DFT results

Calculations on In<sub>8</sub>GaSn<sub>2</sub> in Immm with r2SCAN yield an In 5s orbital occupancy per atom of 1.3, a DOS-weighted average of E − E<sub>F</sub> over occupied In 5s states of -4.55 eV, an In 5p orbital occupancy per atom of 1.7, a DOS-weighted average of E − E<sub>F</sub> over occupied In 5p states of -3.73 eV, a Ga 4s orbital occupancy per atom of 1.4 and a DOS-weighted average of E − E<sub>F</sub> over occupied Ga 4s states of -4.97 eV.